Computed values

The reaction Hf(NO3)4 → HfN4O12* (with its ring open) at a full inhibitor layer of acetic acid (bound by AcOH → C2H3O2* + ½ H2; 7.4 per nm²) on bare tungsten(110) (at a gas pressure of 10 Pa, in a 1.48 nm² simulation cell) was studied in transition-state theory on rev-vdW-DF2//r²SCAN+rVV10 (remark: not checked against measurements; from a constrained structure, not a true saddle; its electronic state is in doubt; other bonds change too; the adsorbed precursor is ionized, so this holds only at about one per cell; the inhibitors move aside, over an unknown barrier; the top may be a constrained point on the way into the layer; with estimated vibrations), where its Arrhenius activation energy of the reaction from the adsorbed state at 250 °C equals 1.78 eV and its log10 of the rate constant from the adsorbed state in s⁻¹ at 250 °C equals -6.0.
The reaction Mo(cht)(CO)3 → Mo(cht)(CO)2* + CO (Mo(cht)(CO)3 = tricarbonyl(cycloheptatriene)molybdenum) on a-HfO2 (6.7 OH/nm²) (at a gas pressure of 10 Pa, in a 1.19 nm² simulation cell) was studied in transition-state theory on HSE06-D3(BJ)//r²SCAN+rVV10 (remark: r2SCAN+rVV10 missed its lab check on sticking probabilities; one patch of a glass that a learned potential made; the saddle may be that of another motion), where its Arrhenius activation energy of the reaction from the adsorbed state at 250 °C equals 1.58 eV, its log10 of the rate constant from the adsorbed state in s⁻¹ at 250 °C equals -3.2, its log10 of the rate constant of the reverse reaction in s⁻¹ at 250 °C equals 6.2 and its log10 of the reaction probability at 250 °C equals -9.2.
The reaction MoO2Cl2 → MoO2Cl* + Cl* at a full inhibitor layer of p-toluidine (bound by toluidine → C7H8N* + ½ H2; 5.6 per nm²) on pristine TiN(100) (at a gas pressure of 10 Pa, in a 1.78 nm² simulation cell) was studied in transition-state theory on rev-vdW-DF2//r²SCAN+rVV10 (remark: not checked against measurements; from a constrained structure, not a true saddle; the inhibitors move aside, over an unknown barrier; with estimated vibrations), where its Arrhenius activation energy of the reaction from the adsorbed state at 400 °C equals 4.27 eV, its log10 of the rate constant from the adsorbed state in s⁻¹ at 400 °C equals -21.4 and its log10 of the reaction probability at 400 °C equals -35.7.
The reaction RuCpEt(CO)2 → Ru(C5H5)(CO)2* + Et* (RuCpEt(CO)2 = dicarbonyl(cyclopentadienyl)(ethyl)ruthenium) on uncovered cubic TaN(100) in a distorted form (at a gas pressure of 10 Pa, in a 1.54 nm² simulation cell) was studied in transition-state theory on optB88-vdW//r²SCAN+rVV10 (remark: r2SCAN+rVV10 missed its lab check on sticking probabilities; a structure isn't fully relaxed; its electronic state is in doubt; the ideal slab's distortion is peculiar to this cell), where its Arrhenius activation energy of the reaction from the adsorbed state at 250 °C equals 0.60 eV, its log10 of the rate constant from the adsorbed state in s⁻¹ at 250 °C equals 7.4, its log10 of the rate constant of the reverse reaction in s⁻¹ at 250 °C equals -3.4 and its log10 of the reaction probability at 250 °C equals 0.0.
The reaction Mo(PhEt)2 → MoC8H10* + C8H10* (Mo(PhEt)2 = bis(ethylbenzene)molybdenum) on bare copper(111) (at a gas pressure of 10 Pa, in a 1.48 nm² simulation cell) was studied in transition-state theory on r²SCAN+rVV10 (remark: this method missed its lab check on sticking probabilities; crowded by its periodic images; the adsorbed molecule is an ion; the path was followed in a higher electronic state; the saddle may be that of another motion; with estimated vibrations), where its Arrhenius activation energy of the reaction from the adsorbed state at 250 °C equals 1.39 eV, its log₁₀ of the Arrhenius prefactor for the surface reaction starting from the adsorbed state, in s⁻¹, at 250 °C equals 12.8 and its log10 of the rate constant from the adsorbed state in s⁻¹ at 250 °C equals -0.6.
The reaction MoCl5 → MoCl4* + Cl* on bare Ru(10-10) (0.92 nm² cell, gas at 10 Pa) was studied in transition-state theory on rev-vdW-DF2//r²SCAN+rVV10 (remark: this method missed its lab check on sticking probabilities; its electronic state is in doubt; r2SCAN+rVV10's magnetism here may be an artefact), where its Arrhenius activation energy of the reaction from the adsorbed state at 250 °C equals 0.23 eV, its log10 of the rate constant from the adsorbed state in s⁻¹ at 250 °C equals 10.7 and its log10 of the reaction probability at 250 °C equals 0.0.
Within transition-state theory on optB88-vdW//r²SCAN+rVV10, the reaction O-H* + RuCp2 → O-Ru(C5H5)* + CpH (RuCp2 = bis(cyclopentadienyl)ruthenium) on Si(100)-(2×1), with one OH and one H on each dimer, and every OH on the same side of the row (1.18 nm² cell, gas at 10 Pa) (remark: r2SCAN+rVV10 missed its lab check on sticking probabilities; with estimated vibrations) is found to have an Arrhenius activation energy of the reaction from the adsorbed state at 250 °C of 1.91 eV, a log10 of the rate constant from the adsorbed state in s⁻¹ at 250 °C of -6.0, a log10 of the rate constant of the reverse reaction in s⁻¹ at 250 °C of 4.7 and a log10 of the reaction probability at 250 °C of -15.0.
The reaction [C8H18O3P]* + Ru(tmm)(CO)3 → [C8H18O3P]Ru(tmm)(CO)2* + CO (Ru(tmm)(CO)3 = tricarbonyl(trimethylenemethane)ruthenium) at a full inhibitor layer of octylphosphonic acid (bound by OctPO3H2 + OH* → PC8H18O3* + H2O; 4.1 per nm²) on amorphous SiO2 with 4.1 OH per nm² (1.45 nm² cell, gas at 10 Pa) was studied in transition-state theory on rev-vdW-DF2//r²SCAN+rVV10 (remark: not checked against measurements; from a constrained structure, not a true saddle; one patch of a glass that a learned potential made; the slab has a lower form; with estimated vibrations), where its Arrhenius activation energy of the reaction from the adsorbed state at 250 °C equals 4.44 eV, its log10 of the rate constant from the adsorbed state in s⁻¹ at 250 °C equals -30.9 and its log10 of the reaction probability at 250 °C equals -44.7.